First-principles data

tetragonal ordered In₀.₅Al₀.₅P (space group P4̄m2), Sn-for-P substitution (Sn_P) by DFT-r2SCAN → d_NN(Sn–Al) at q = +2 2.65 Å, Sn displacement from the ideal lattice site, charge state +2 0.28 Å, d_NN(Sn–Al) at q = +1 2.59 Å, Sn displacement from the ideal lattice site, charge state +1 0.24 Å, d_NN(Sn–Al) at q = 0 2.57 Å, Sn displacement from the ideal lattice site, charge state 0 0.14 Å